DFT results

## CoNiAl12 (space group P-1)
MACE-MPA-0 (machine-learned potential) results
bulk modulus B: 92 GPa

## zirconium disilicide (space group Cmcm), point defect Mn_Si (next to 2 Si and 6 Zr), 1 in 36
r2SCAN results
density of states within about 0.4 eV of the Fermi energy: 0.226 states/eV per atom
spin polarisation of the electronic states near the Fermi level: 0.41 %
total magnetic moment per cell: 3.983 μB
largest local magnetic moment (spin contribution): 3.635 μB

## Ba3Mg2Al7 (space group R-3m), Cd substituting for Al (6-fold site), 1 in 28
AM05 results
density of states within about 0.4 eV of the Fermi energy: 0.474 states/eV per atom

## BaMo3Te3 (space group P63/m), (0001) facet, 4.6 Å film
r2SCAN results
surface energy: 0.6 J/m2

## CaFeIrP2 (space group I-4m2), point defect S_P, 1 in 10
PBEsol+DMFT results
maximum dynamically screened moment of a d shell in the paramagnetic state: 0.233 μB
largest instantaneous d-shell moment m_inst: 1.704 μB

## CdPSe2S (space group C2/m), sheet, 2 layers
TM results
ionization potential: 5.8 eV

## In6AsSb5 (space group C2), point defect Sn_As, 1 in 4
r2SCAN results
theoretical ε(lowest unoccupied) − ε(highest occupied): 0.000 eV

## ordered SnPtS3.5Se0.5 (space group Pm), point defect Cl_S (site 7 of 7), 1 in 14
rVV10 results
total magnetic moment per cell: 1 μB
largest local magnetic moment (spin contribution): 0.363 μB

## Co4Pt4Ni (space group I4/mmm), (100) facet, 7.9 Å film
PBEsol+SOC results
net magnetic moment μ: 1.1 μ_B/atom

## PdIn2 (space group I4/mcm), neutral Pd vacancy, 24-atom cell, Pd-rich
HSE06 results
remark: doubtful: it includes the strain energy of another functional's geometry
defect formation energy: 1.9 eV

## NbWS3Se (space group P21/m)
rVV10 results
V/N: 20 A^3/atom

## Li2UN2 (space group P-3m1), (11-20) facet, 3.4 Å film
PET-OMat-S (machine-learned potential) results
surface energy: 0.8 J/m2